{"formula": "BaAsF", "sg": "Cmcm, #63", "case": "p-type carriers", "xc": "r2SCAN + spin-orbit coupling", "remark": "The undoped crystal's own electrons and holes change the coefficient by 10 μV/K or more up to 10²⁰ per cm³ at 300 K, up to 10²¹ at 600 K and up to 10²¹ at 900 K, and the second set's often at heavier doping and lower temperature too. Those values, of which some even have their sign reversed, hang on the overlap, and on giving electrons and holes the same relaxation time. r2SCAN can close a real gap. HSE06 gives these bands no gap", "Seebeck coefficient at 300 K (doping 1e+18 per cm³) [μV/K]": -2, "Seebeck coefficient at 300 K (doping 1e+19 per cm³) [μV/K]": -2, "Seebeck coefficient at 300 K (doping 1e+20 per cm³) [μV/K]": 2, "Seebeck coefficient at 300 K (doping 1e+21 per cm³) [μV/K]": 2}